Within DD-r2SCAN, Pb_Zn in cubic ZnSe (total spin moment of 1 μB in the +1 charge state and 0 μB in the 0 charge state) is found to have a configuration coordinate displacement ΔQ for the +1/0 transition of 2.36 amu^½ Å and a largest atomic displacement between the +1 and 0 charge states of 0.10 angstrom.
Within r²SCAN, an O atom (bonded to 2 In and 1 Zn; 3.59 Å from the defect) at an O vacancy with one H 2.2 Å away (charge -1; as H on metal; the missing O was bonded to 1 In, 1 Ga and 2 Zn; the metals nearest to the vacant site are Ga at 1.7 Å, Zn at 1.8 Å, Zn at 2.3 Å, In at 2.4 Å and Zn at 2.9 Å) in amorphous InGaZnO4 (cooled at 3 K/ps) (remark: not checked against measurements; a learned potential made the glass; metals trap two of the electrons, and in HSE06 such forms are almost never as stable as charge +1; without the cell's charged background, about 0.2 eV higher per unit of positive charge; with the core hole its sign may differ) is found to have an initial-state O 1s binding energy relative to the average for oxygen in the defect-free film of -0.61 eV and an initial-state contribution to the O 1s binding energy shift, referenced to the same atom with no defect present of -0.19 eV.
Within HSE, Tc on Ti's site in rutile TiO2 [P42/mnm] (net spin 1 μB at charge +2 and 2 μB at charge +1) (remark: depends on the cell's size; such values missed their lab check) is found to have an emission FWHM at 0 K for electron capture in charge state +2 of 0.49 eV.
Within r²SCAN, Ta_Al in corundum (Al₂O₃) (total spin moment of 1 μB in the +1 charge state and 2 μB in the 0 charge state) (remark: such barriers missed their lab check, and real ones can be far lower) is found to have an electron capture barrier from Marcus theory (initial charge state +1) of 0.33 eV.
Within rev-vdW-DF2 with spin-orbit coupling, a 3-layer stack of α-In2Se3-type Ga2Se3 (fourfold side down) in AbBcA BcCaB CaAbC stacking (stacking listed bottom to top, anions in uppercase) (remark: not checked against measurements; rough, as the gap is nearly or fully closed) is found to have a site-averaged electrostatic potential difference φ_2 − φ_1 (layers indexed bottom to top) of -555.2 mV and a site-averaged electrostatic potential difference φ_3 − φ_2 (layers indexed bottom to top) of -501.1 mV.
breakdown of CHOH already adsorbed on rhodium (100) into CH* and OH* was studied in RPBE//rev-vdW-DF2, where its energy barrier for the surface reaction from the adsorbed initial state equals 0.64 eV.
Within HSE06 (relaxed in HSE06), self-trapped holes (a peroxide at charge +2) in amorphous In-Ga oxide (In:Ga = 1:5) (on atoms within a few Å of an O site at the top of the valence band, originally bonded to Ga at 1.85 Å, Ga at 1.90 Å, In at 2.23 Å, Fermi level at the conduction band minimum, against the perfect film) (remark: a learned potential made the glass; not checked against measurements, and a related check on crystals missed; one site in one model) is found to have an energy of formation for charge state +2 of 4.59 eV and an energy of formation for charge state +1 of 2.59 eV.
Al(CH₃)₂Cl/Al₃Sc(111) (Al/Sc termination, acac precoverage 2.5 × 10¹⁴ cm⁻²) (2.03 nm² cell, acac: acetylacetonate) was studied in optB88-vdW//rev-vdW-DF2 (remark: the same calculation in rev-vdW-DF2 missed its lab check on clean surfaces; an adsorbed state may be short-lived; the clean surface's cell may differ in width; it binds differently on the clean surface), where its shift in adsorption energy vs. the clean surface (positive if weaker) equals 0.00 eV.
Within r2SCAN+rVV10, a freestanding (100)-oriented HfO₂ thin film 6 cation layers thick, cut from the ferroelectric orthorhombic Pca2_1 phase (polar axis c, bare 1×2 supercell (51 Å²), 1 Al_Hf and 1 F_O in the second cation layer) (remark: not checked against measurements; includes a lasting rearrangement of the host) is found to have a distance between the closest pair of Al and F atoms of 1.85 angstrom and a mean per-bond change in bond vector at large distances from the dopants of 0.02 angstrom.
Within rev-vdW-DF2, the reaction Zr(MeCp)(CH3)* → Zr(MeCp)* + CH3* on Al-terminated D023-ZrAl3(110) is found to have a r(Zr···C) of the scissile bond in the transition structure of 3.54 angstrom, an imaginary frequency of the transition state (magnitude, rigid slab) of 79 cm⁻¹, a net charge on the adsorbate at the saddle point (Bader partitioning) of -0.02 e and a ZPE correction to Ea,fwd of -0.02 eV.
Within LAK on r2SCAN geometries, an O atom (bonded to 1 In, 1 Ga and 1 Zn; 2.95 Å from the defect) at an O vacancy holding one H (charge +1; as H on metal; the missing O was bonded to 2 In and 2 Ga; nearest metals Ga at 1.8 Å, Ga at 2.1 Å, In at 2.5 Å, In at 2.6 Å and In at 3.6 Å) in amorphous In-Ga-Zn-O (In:Ga:Zn = 3:2:1) (remark: such values missed their lab check; a learned potential made the glass) is found to have a nuclear quadrupole coupling constant C_Q of ¹⁷O of 4.38 MHz.
Within r2SCAN+rVV10, a parallel bilayer of CdI2-type ZnBr2 on ZrSe2 in AbC CaB stacking (sites lettered from the bottom, anions in capitals, strained to a common lattice) (remark: not checked against measurements) is found to have a stacking energy relative to AbC AbC of 66.74 meV per unit cell, a vertical distance between the nearest atomic planes of adjacent layers of 3.799 angstrom and a Δφ (electrostatic potential in vacuum, above minus below) of 105.4 mV.
Within RPBE//r2SCAN+rVV10, the reaction OH* + MeOH → OMe* + H2O (surface group's replacement) on bixbyite-phase Y₂O₃(111) with a hydroxyl coverage of 3.1 bridging OH per nm² (cell area 1.94 nm²) (remark: not checked against measurements; the product isn't quite the equation's) is found to have a reaction energy after byproduct desorption, relative to the separated reactants of 0.18 eV, a reaction energy ΔEr before product desorption, referenced to the separated reactants of -0.47 eV and an energy required to desorb the gaseous product of 0.65 eV.
Within harmonic transition-state theory on rev-vdW-DF2, AlH(CH₃)₂Cl_ads + Cu_ads → AlH(CH₃)Cl_ads + Cu(CH₃)_ads on the θ-CuAl₂(101) surface terminated by both Al and Cu (remark: this method missed its lab check on barriers; a bond is so stretched that an adsorbate may be little more than its pieces; the saddle is only one stage's, and another may be higher; the barrier may be far too high, as the path may not begin at the reactant's lowest pose; DFT didn't follow the whole path) is found to have a log10 k_fwd (s⁻¹ per site, unit coverages) at 200 °C of 2.8, a log10 k_fwd (s⁻¹ per site, unit coverages) at 300 °C of 4.5 and a log10 k_fwd (s⁻¹ per site, unit coverages) at 400 °C of 5.6.
The ligand transfer F* + Hhfac → hfac* + HF, which hands hfac to a top Zr atom (originally bonded to 6 F) on β-phase ZrF₄(100) (1.54 nm² supercell) was studied in r2SCAN+rVV10 (remark: not checked against measurements), where its energy of the deepest minimum found relative to the separated reactants equals -1.55 eV and its ΔEr from the lowest-energy bound state found to the separated products equals 0.91 eV.
An O atom (neighbours Ga at 1.94 Å (which has 4 O), Zn at 2.01 Å (4 O), Zn at 2.04 Å (4 O), Ga at 2.14 Å (4 O); 2.61 Å from the defect) at an O vacancy (charge 0; the missing O was bonded to 3 Ga; nearest metals Ga at 1.6 Å, Ga at 1.7 Å, Ga at 2.4 Å, Zn at 3.0 Å and Zn at 3.4 Å) in amorphous gallium-zinc oxide (1:1 Ga:Zn) (broadening width 1 eV, energies corrected to reproduce the experimental peak in ZnO) was studied in LAK with a full core hole on r2SCAN geometries (remark: not checked against measurements; a learned potential made the glass), where its oxygen K-edge photoabsorption cross section at peak 1 of 3 equals 1.49 Mb, its σ_peak (O K-edge, 2nd of 3 peaks) equals 0.52 Mb and its O K-edge absorption cross section at the 3rd of 3 peaks equals 0.62 Mb.